Ba₇PdAu₄ (Cm, monoclinic) | r2SCAN meta-GGA | states at the Fermi level: 0.65 per eV per atom
Ba₆PtAu₂ (P2₁/c, monoclinic) | r2SCAN meta-GGA | mean Bader charge (Ba): 0.88 e | mean Bader charge (Pt): -1.87 e | mean Bader charge (Au): -1.70 e
BaPd₅Ge₃ (Cmcm, orthorhombic) | r2SCAN meta-GGA | width of hyperbolic range: 0.00 eV | mean interband ε2 from 800 to 2500 nm: 40
RbCrGeSe₃ (P2₁/m, monoclinic) | r2SCAN+rVV10 | magnetisation: 0.22 T
Sc₄Mg₃Ga (P4/mmm, tetragonal) | r2SCAN meta-GGA | bulk modulus: 57 GPa
Ca8Mg2Au (C2/m) | r2SCAN meta-GGA | resistivity times mean free path along worst axis: 21.2 ×10⁻¹⁶ Ω m²
Sr₃MgPt₃ (Cmcm, orthorhombic) | r2SCAN meta-GGA | reflectance (450 nm): 35 % | reflectance (550 nm): 41 % | reflectance (633 nm): 49 % | reflectance (650 nm): 50 %
PdPt14Ga (Amm2) | r2SCAN meta-GGA | formation energy: -0.1 eV/atom